DFT results

Task: estimate the HSE result for N on O's site next to Si on Hf's site in HfZrO4 (space group Pc) (an ordered alloy, in its lowest form at each charge) (remark: the supercell may bias an open shell's anisotropy; its two charges lie on unlike sites or axes; not checked against measurements).
Answer: (+3/+2) charge transition level above the VBM at +1.5% hydrostatic volume change 2.094 eV, CTL (+3/+2) referenced to the valence band edge, -2% in-plane biaxial strain on (001) 2.197 eV, CTL (+3/+2) referenced to the valence band edge, +2% in-plane biaxial strain on (001) 2.117 eV and defect level E(+3/+2) − E_v, uniaxially stressed along [100] to +1% strain 2.095 eV